Crystal, Space group, Theory, Remark, Highest zone-center phonon [cm⁻¹]
monoclinic Ta2Sr3O8, C2/c, r2SCAN, without LO-TO splitting, 764
monoclinic SnCoS, P2_1/c, r2SCAN, without LO-TO splitting, 412
rhombohedral Mg17Ba2, R-3m, r2SCAN, without LO-TO splitting, 284
SbP5, Cm, r2SCAN+rVV10, without LO-TO splitting, 457
AgTa(PO4)2, C2/m, r2SCAN, without LO-TO splitting, 1267
SrHfF6, Cmme, r2SCAN, has imaginary modes; without LO-TO splitting, 581
orthorhombic In5As3S3, Pmm2, r2SCAN+rVV10, without LO-TO splitting, 361
tetragonal TaTi4N4, I4/m, r2SCAN, without LO-TO splitting, 624